First-principles data

Within ωB97M-V/SMD//B3LYP-D4, the first intermediate in the aqueous cleavage of the Si-Si bond of SiF3-SiH(SiH3)2 (a cluster model of silicon) by HF (3 further explicit waters, etchant at 1 mol/L, associative path; at this point: adduct) is found to have a Si-Si Wiberg bond order (bond to the leaving group) of 0.88, an intrinsic atomic orbital charge on the central Si of 1.71 e and an intrinsic atomic orbital charge on the leaving Si of -0.09 e.
aqueous SiF3-Si(SiH3)(GeH3)2 (before any attack on the bond shown by the dash) was studied in ωB97M-V/SMD//B3LYP-D4, where its Si-Si Wiberg bond order (bond to the leaving group) equals 0.93, its intrinsic atomic orbital charge on the central Si equals 1.71 e, its intrinsic atomic orbital charge on the leaving Si equals -0.20 e, its HOMO energy equals -9.778 eV and its LUMO energy (may be a diffuse state) equals 0.845 eV.
the first transition state in the aqueous cleavage of the Si-Si bond of SiH2(NH2)-SiH3 (a cluster model of silicon-rich nitride) by HF2⁻ (3 further explicit waters, etchant at 1 mol/L, associative path; at this point: Si-F forms) was studied in ωB97M-V/SMD//B3LYP-D4, where its Si-Si Wiberg bond order (bond to the leaving group) equals 0.99, its intrinsic atomic orbital charge on the central Si equals 0.74 e, its intrinsic atomic orbital charge on the leaving Si equals 0.42 e and its Si-F Wiberg bond order (forming bond) equals 0.04.
the first transition state in the aqueous cleavage of the Si-Si bond of SiHF2-SiH3 (a cluster model of silicon) by F⁻ with NH4⁺ (3 further explicit waters, etchant at 1 mol/L, its parts already together, associative path; at this point: Si-F forms and Si-O forms) was studied in ωB97M-V/SMD//B3LYP-D4, where its Si-Si Wiberg bond order (bond to the leaving group) equals 0.92, its intrinsic atomic orbital charge on the central Si equals 1.29 e and its intrinsic atomic orbital charge on the leaving Si equals 0.33 e.
Within ωB97M-V/SMD//B3LYP-D4, intermediate 1 in the cleavage of the Si-Si bond of SiH₂(SiH₃)-SiH₃, a cluster model of silicon, by HF₂⁻ in water (no further explicit waters, etchant at 1 mol/L, associative path; at this point: adduct) is found to have a Si-Si Wiberg bond order (bond to the leaving group) of 0.96, an intrinsic atomic orbital charge on the central Si of 0.56 e, an intrinsic atomic orbital charge on the leaving Si of 0.35 e and a Si-F Wiberg bond order (new bond) of 0.38.
Within ωB97M-V/SMD//B3LYP-D4, the first transition state in the aqueous cleavage of the Si-Si bond of SiH(OH)-SiH2 in the ring SiH(OH)(SiH2)5 (a cluster model of amorphous silicon) by F⁻ (3 further explicit waters, etchant at 1 mol/L, associative path; at this point: Si-F forms) is found to have a Si-Si Wiberg bond order (bond to the leaving group) of 0.95, an intrinsic atomic orbital charge on the central Si of 0.76 e, an intrinsic atomic orbital charge on the leaving Si of 0.18 e and a Si-F Wiberg bond order (forming bond) of 0.17.
Within ωB97M-V/SMD//B3LYP-D4, the second transition state in the aqueous oxidation of the Si-Si bond of SiH(OH)2-SiH3 (a cluster model of silicon) by H2O2 with HCl (3 further explicit waters, etchant at 1 mol/L, its parts already together, multistep oxidation; at this point: Si-O forms, Si-Si breaks, O-O breaks and H transfer) is found to have a Si-Si Wiberg bond order (bond to the leaving group) of 0.67, an intrinsic atomic orbital charge on the central Si of 1.35 e and an intrinsic atomic orbital charge on the leaving Si of 0.30 e.
the intermediate in the aqueous oxidation of the Si-Si bond of Si(SiH3)3-SiH3 (a cluster model of silicon) by H2O2 with F⁻ (3 further explicit waters, etchant at 1 mol/L, its parts already together, multistep oxidation; at this point: with the bond broken and nothing in its place) was studied in ωB97M-V/SMD//B3LYP-D4, where its Si-Si Wiberg bond order (bond to the leaving group) equals 0.21, its intrinsic atomic orbital charge on the central Si equals -0.50 e and its intrinsic atomic orbital charge on the leaving Si equals 1.00 e.
Within ωB97M-V/SMD//B3LYP-D4, the third transition state in the aqueous oxidation of the Si-Si bond of SiF3-SiH2SiH3 (a cluster model of silicon) by H2O2 (3 further explicit waters, etchant at 1 mol/L, multistep oxidation; at this point: Si-O forms, Si-Si breaks, O-O breaks and H transfer) is found to have a Si-Si Wiberg bond order (bond to the leaving group) of 0.68, an intrinsic atomic orbital charge on the central Si of 1.75 e and an intrinsic atomic orbital charge on the leaving Si of 0.13 e.
TS1 along the solution-phase (water) Si-Si bond-cleavage path of Si(OH)₃-SiH₂SiH₃, a Si cluster model, by the HF₂⁻ ion (3 further explicit waters, etchant at 1 mol/L, associative path; at this point: Si-F forms) was studied in ωB97M-V/SMD//B3LYP-D4, where its Si-Si Wiberg bond order (bond to the leaving group) equals 0.88, its intrinsic atomic orbital charge on the central Si equals 1.55 e, its intrinsic atomic orbital charge on the leaving Si equals 0.12 e and its Si-F Wiberg bond order (forming bond) equals 0.17.
the intermediate in the aqueous oxidation of the Si-Si bond of Si(OH)3-Si(OH)3 (a cluster model of silicon) by HO2⁻ (3 further explicit waters, etchant at 1 mol/L, multistep oxidation; at this point: with the bond whole) was studied in ωB97M-V/SMD//B3LYP-D4, where its Si-Si Wiberg bond order (bond to the leaving group) equals 0.77, its intrinsic atomic orbital charge on the central Si equals 1.43 e and its intrinsic atomic orbital charge on the leaving Si equals 1.41 e.
intermediate 1 in the cleavage of the Si-Si bond of Si(SiH₃)(OH)₂-SiH₃, a cluster model of silicon, by HF₂⁻ in water (4 further explicit waters, etchant at 1 mol/L, associative path; at this point: adduct) was studied in ωB97M-V/SMD//B3LYP-D4, where its Si-Si Wiberg bond order (bond to the leaving group) equals 0.92, its intrinsic atomic orbital charge on the central Si equals 1.12 e, its intrinsic atomic orbital charge on the leaving Si equals 0.31 e and its Si-F Wiberg bond order (new bond) equals 0.45.